[optB88-vdW//r²SCAN+rVV10] F-terminated amorphous Al2O3 (7.2 F nm⁻²), reaction aniline → NHPh* + H* (by N-H scission), surface cell area 1.11 nm² (remark: not checked against measurements; one patch of a glass that a learned potential made; the slab has a lower form): final-state energy with products adsorbed, relative to reactants at infinite separation = -0.54 eV
[r²SCAN+rVV10 with HSE06 band edges] GeAsSe in Pnna, Si on Se's site: (+2/0) defect level above the top of the valence band = 0.51 eV, (+2/0) defect level below the bottom of the conduction band = 1.76 eV
[PBEsol + Landauer transport] Ru at the Σ5 (310)[001] symmetric tilt grain boundary in fcc Cu, substituting for Cu, 2.47 solute atoms per nm² (remark: the same calculation in r2SCAN missed its lab check on pure metals' clean boundaries; what a magnetic solute adds depends strongly on the functional; the functionals differ on the solute's moment; may not be converged; its magnetic state is unsure): added area-specific resistance vs. the undoped boundary = 0.295 fΩ m², RA product = 0.446 fΩ m², mean electron reflectivity = 33.8 %, Landauer G/A = 0.7590 ×10¹⁵ S/m²
[r2SCAN] amorphous 1:3:2 indium-gallium-zinc oxide, O atom (bonded to 1 In, 2 Ga and 1 Zn at 1.93 to 2.24 Å), pristine, quenched model 3 (remark: such values missed their lab check; a learned potential made the glass; the sign means little, as η is near 1): C_Q(¹⁷O) = -2.53 MHz, η (EFG) = 0.94